| Crystal | Symmetry | Case | Functional | Result |
|---|---|---|---|---|
| NiNbTi | #46 | - | r2SCAN+rVV10 | DOS within ~0.2 eV of E_F 1.012 states/eV per atom |
| MgAg2SnSe4 | I-4 | Ga substituting for Sn, 1 in 4 | LDA+SOC | substitution energy -0.09 eV |
| RuPt2 | I4/mmm | - | r²SCAN | volume per atom 14.7 Å³ per atom |
| LuNi | Pnma | (010) surface, 4.0 Å film | SOGGA | DOS within ~0.2 eV of E_F 0.509 states/eV per atom |
| CdHg2SeTe2 | Imm2 | (100) surface, 11.3 Å film | HSE | electron affinity (EA) 4.34 eV |
| SnCu₄Au | #216 | neutral Au on the Sn site, 24 atoms per supercell | r²SCAN | average outward displacement of the defect's nearest neighbors -0.026 angstrom; maximum host-atom displacement Δr_max 0.050 angstrom |
| Mg3CdTe4 | P-4m2 | Sb substituting for Te (next to 2 Cd and 2 Mg), 1 in 16 | HSE | calculated energy separation between the highest filled and lowest empty states 0.000 eV |
| SbTeSe | #12 | (100) surface plane, t_film = 12.5 Å | HSE | work function Φ 5.64 eV |